{"formula": "TiAs", "sg": "P-6m2", "case": "-1% biaxial strain in the (0001) plane", "xc": "DFT (r2SCAN)", "unit-cell edge length a [Å]": 3.450, "unit cell dimension c [Å]": 3.365, "crystal density [g/cm^3]": 5.878, "average nearest-neighbour interatomic distance [Å]": 2.607, "shortest As–X distance (X in the first shell) [Å]": 2.607, "longest As–neighbour distance in the first coordination sphere [Å]": 2.607}
{"formula": "ZrTiN2O", "sg": "C2/m, monoclinic", "xc": "DFT (r2SCAN)", "remark": "doubtful: the cell and its end members may not have kept one structure", "energy of mixing ΔE_mix (reference states: Ti2N2O and Zr2N2O, both in space group C2/m) [meV atom⁻¹]": -39.81}
{"formula": "BaCaPt2N2", "sg": "P-4m2, tetragonal", "xc": "DFT-PBEsol", "volume [Å^3/atom]": 18.3}
{"formula": "GaAlAsSb", "sg": "P3m1, trigonal", "case": "at p = 8 GPa", "xc": "DFT (r2SCAN)", "remark": "doubtful: the pseudopotential, basis or grid may have caused an error", "lowest optical phonon frequency at Γ (imaginary shown as negative) [1/cm]": 41.26}
{"formula": "VMnZn", "sg": "I4mm, tetragonal", "xc": "DFT-PBEsol", "enthalpy of formation [eV per atom]": -0.08}
{"formula": "TaPtZn2", "sg": "P4mm", "xc": "PET-OMat-S (machine-learned potential)", "lowest optical phonon frequency at Γ (imaginary shown as negative) [1/cm]": 94.32}
{"formula": "TlAgSe", "sg": "P4/nmm, tetragonal", "xc": "DFT (LDA)", "lowest optical phonon frequency at Γ (imaginary shown as negative) [1/cm]": 32.86}
{"formula": "InAlP2", "sg": "Pmmn", "xc": "BEEF-vdW", "volume [Å^3/atom]": 18.9}
{"formula": "BSe", "sg": "R-3m", "xc": "mTASK", "calculated electronic band gap [eV]": 2.97}
{"formula": "K2GaYO4", "sg": "P2/m, monoclinic", "xc": "r²SCAN+rVV10", "remark": "doubtful", "hole effective mass (harmonic mean over directions) [m_0]": 1.102}
{"formula": "RbClF", "sg": "I4/mmm", "xc": "PBEsol+D3(BJ)", "hole effective mass (harmonic mean over directions) [m_0]": 3.136, "Hill shear modulus [GPa]": 12.69, "isotropic Young's modulus in the Voigt–Reuss–Hill (VRH) scheme [GPa]": 33.34, "elastic modulus C11 [GPa]": 44.41, "elastic modulus C12 [GPa]": 25.52}
{"formula": "AlSb2O4Br", "sg": "P4/mmm, tetragonal", "xc": "DFT-PBEsol", "hole effective mass (harmonic mean over directions) [m_0]": 0.632, "median optical excitation energy [eV]": 5.473}